Simulation summary

Cl6 Rb2 Se1 (Fm$\bar{3}$m), calculated at 300 K by r2SCAN+rVV10 -> force from third-order IFCs as % of that from second-order IFCs at classical thermal displacements 20, percentage contribution of four-phonon processes to the scattering of heat-carrying phonons 26, wave-like tunneling share of κ$_{L}$ in percent 21